[PET-MAD-S 1.6 (machine-learned potential)] TiIrAl₅ (P4/mmm, #123), neutral Al vacancy defect (Vac_Al) (12-fold site), 28-atom supercell, referenced to the pure elements: formation energy = 1.60 eV
[HSE06 hybrid DFT] Pb₃CdS₂Se₂ (R3̄m, #166), (112̄0)-oriented surface, 6.2 Å thick layer: ionization potential = 5.18 eV
[DFT (PBEsol)] chalcopyrite CdSnP₂, Se substituting for Cd (Se_Cd), 12.5% Se doping: calculated widest gap near the Fermi level = 0.288 eV, calculated gap between filled and empty levels = 0.288 eV [experiment: undoped CdSnP2 (chalcopyrite, I-42d): band gap 1.17 eV]
[r2SCAN+rVV10] CaI₂, Se substituting for I (Se_I) in a sheet, substituted fraction x = 1/24: ionization potential = 6.89 eV
[HSE06 hybrid DFT] Sc4InGaN2 (P-6m2), neutral Ga-on-N antisite, 32-atom cell: density of states within about 0.4 eV of the Fermi level = 0.401 states/eV per atom
[DFT (PBEsol)] Nb₂WAlC₂ (P3m1, #156), Cr substituting for W (Cr_W) (3-fold site), substituted fraction x = 1/8 (remark: doubtful: the cells may differ in a second way, such as a distortion that only some of them made, so their differences needn't come from the stated change): density of states within about 0.4 eV of the Fermi level = 0.423 states/eV per atom
[HSE06 hybrid DFT] Ba₂PdAg₃Sb₄ (P4̄m2, #115), neutral Ba vacancy defect (Vac_Ba), cell size N_atoms = 30: density of states within about 0.4 eV of the Fermi level = 0.386 states/eV per atom
[rVV10] WMo₃Se₅Te₃ (Pm, #6), neutral Se vacancy defect (Vac_Se) (site 3 of 5), 24-atom supercell, referenced to the pure elements: formation energy = 3.03 eV
[HSE06 hybrid DFT] Sr₂Ir₂InSi (P4mm, #99), Hf substituting for Sr (Hf_Sr) (9-fold site), substituted fraction x = 1/8: substitution energy = 0.46 eV
[LAK] YZr₃N₄ (Pm3̄m, #221), neutral C at an interstitial site (Cᵢ), cell size N_atoms = 32: density of states within about 0.4 eV of the Fermi level = 0.243 states/eV per atom
[r2SCAN meta-GGA] trigonal K₂SiH₆, neutral K vacancy defect (Vac_K), 54-atom supercell, referenced to the pure elements: formation energy = 3.33 eV
[DFT-LDA] HfPt₅Pb₂ (I4/mmm, #139) (remark: doubtful: it includes the strain energy of another functional's geometry): energy of mixing from Hf3Pb and Pt3Pb in the Pm-3m structure = -168.9 meV/atom